Calculated properties

Task: estimate the r2SCAN on HSE06 geometries result for a F-on-O substitution in sapphire (Al2O3) (charge 0, spin 1/2, about C2 symmetry, nucleus: Al with 6 O at 1.86 to 1.99 Å, 3.51 Å from the atom with the most spin, mean of 2 alike) (remark: this charge is never the stable one; the isotropic part lacks core polarization).
Answer: isotropic hyperfine parameter a for ²⁷Al 20.3 MHz and b(²⁷Al) = (A∥ − A_iso)/2 0.58 MHz

Task: estimate the DD-PBE0 on HSE06 geometries result for a P-on-N substitution in wurtzite AlN (P6_3mc, no. 186) (charge +3, spin 1/2, about C1 symmetry, nucleus: Al with 4 N at 1.87 to 2.01 Å, 3.06 Å from the atom with the most spin) (remark: a lower, rearranged state exists; the isotropic part lacks core polarization).
Answer: isotropic hyperfine parameter a for ²⁷Al 12.5 MHz and b(²⁷Al) = (A∥ − A_iso)/2 1.76 MHz